We ran BEEF-vdW on Hf6MoWCo4 (I4/mmm) and found that its C33 is 268.1 GPa, its C44 is 54.49 GPa, its ν_VRH is 0.339, its polycrystalline longitudinal sound velocity is 4.285 km s⁻¹, its speed of sound (shear waves, polycrystal) is 2.118 km s⁻¹ and its Debye temperature ΘD from the average sound velocity is 276.9 K.
We ran DFT (PBEsol) on CoNiCu (P3m1) and found that its atomic volume is 10.7 Å³/atom.
When MoW2RuCN (Imm2) is calculated with optB88-vdW, the computed band-gap energy is 0.00 eV.
We ran DFT (LDA) on zinc-blende InSb (F-43m) (+2.4% uniaxial strain along [110]) and found that its strain energy is 3.276 meV/atom and its axial stress under uniaxial loading (tensile positive) is 1.352 GPa.
When Ti3VC2Sb2 (P3m1) is calculated with DFT (LDA) (remark: doubtful: it includes the strain energy of another functional's geometry), the heat of formation is -0.69 eV per atom.
When LaYV2O8 (I-4m2) is calculated with DFT (r2SCAN), the heat of formation is -3.32 eV per atom.
When HfNbRuZn (I4/mmm) is calculated with BEEF-vdW, the near-Fermi-level density of states (DOS, window half-width ≈ 0.2 eV) is 0.807 states/eV per atom.
When Ta6Nb (R-3) is calculated with DFT (r2SCAN), the near-Fermi-level density of states (DOS, window half-width ≈ 0.2 eV) is 1.349 states/eV per atom.